First-principles data

[r2SCAN] Sc3ZrSb2 (space group P-4m2): density of electronic states g(E) within roughly 0.2 eV on either side of the Fermi level = 0.747 states/eV per atom, direction-averaged Drude plasma frequency = 2.726 eV, basal-plane Drude plasma energy ħω_p = 3.126 eV, intraband plasma energy for polarisation parallel to the c axis = 1.659 eV, orientationally averaged ρλ figure of merit = 21.45 10⁻¹⁶ Ω m², in-plane ρ_0 × λ (⊥ c) = 16.43 10⁻¹⁶ Ω m²
[r2SCAN] La2PdGa (space group P4/mmm): density of electronic states g(E) within roughly 0.2 eV on either side of the Fermi level = 0.573 states/eV per atom, average v_F = 4.077 10⁵ m/s, direction-averaged Drude plasma frequency = 3.506 eV, basal-plane Drude plasma energy ħω_p = 3.659 eV, intraband plasma energy for polarisation parallel to the c axis = 3.178 eV, orientationally averaged ρλ figure of merit = 21.37 10⁻¹⁶ Ω m²
[rMS-RPBEl] TaVCSi (space group P-3m1): density of electronic states g(E) within roughly 0.2 eV on either side of the Fermi level = 0.427 states/eV per atom
[HSE12s] MoGaAs (space group P4/nmm): density of electronic states g(E) within roughly 0.2 eV on either side of the Fermi level = 0.060 states/eV per atom